According to vdW-DF-C09, Ag₅Al in P4/mmm, No. 123 has a V/N of 17 Å3/atom.
At the mBEEF level, AlAs₆Ga₂In₃ in C222, No. 21 shows a computed band gap Eg of 0.6 eV.
According to hybrid DFT (HSE06), LaMnO₆Sb in P312, No. 149 has a max. atomic spin moment ms of 2.759 Bohr magnetons.
At the SG4 level, GaInO₆Sc₂ in P-3m1, No. 164 (uniaxially strained by -2% along [0001]) shows a strain energy of 3.713 meV per atom and a longitudinal stress in uniaxial tension (+) or compression (−) of -4.602 GPa.
According to hybrid DFT (HSE06), Hg₂Mn₅S₆Se in Imm2, No. 44 (remark: not the ground state) has a heat of formation of -0.9 eV/atom.
At the BLYP level, ordered Cd₀.₂₅Zn₀.₇₅Se in R3m, No. 160 shows a V/N of 26 Å3/atom.
According to DFT (PBEsol), Mg₂NbO₆Y in R3, No. 146 (remark: without LO-TO splitting) has a top zone-centre optical mode of 729 cm-1.
According to hybrid DFT (HSE06), NbCuB in P-62m has a DOS within ~0.2 eV of EF of 0.327 states/eV per atom.
According to DFT (r2SCAN), Be₂N₃SbSi₂ in C2, No. 5 has a heat of formation of -0.7 eV/atom.
According to vdW-DF-C09, ordered W₀.₅Mo₀.₅S₂ in R3m, No. 160 has a softest optical mode frequency at q = 0 (negative if unstable) of 38.62 cm-1.
At the DFT (LDA) level, MgPb₂SSe₂ in P-3m1, No. 164 shows a hole effective mass (harmonic mean over directions) of 0.158 m₀.
At the hybrid DFT (HSE06) level, Sn₂Ti in Fddd, No. 70 shows a computed band gap Eg of 0.0 eV.
According to DFT (PBEsol), B₄Ba₂CoIr₂Rh in C222, No. 21 (remark: doubtful: it relaxed to a cell whose proportions differ from the given one's by over 8%) has a V/N of 17 Å3/atom.
At the TASK level, OS₃Sr₄ in C2/m, No. 12 shows a computed Eg (direct) of 3.871 eV.
At the SCAN+rVV10 level, Li2YLuS4 in I-4m2 shows a hole effective mass (harmonic mean over directions) of 0.582 m₀ and a LiLuS₂–LiYS₂ mixing energy (I41/amd endmembers as reference) of 3.249 meV per atom.
At the rMS-RPBEl level, Ag₂CdSe₄Si in I-42m, No. 121 shows a computed Eg (direct) of 0.676 eV.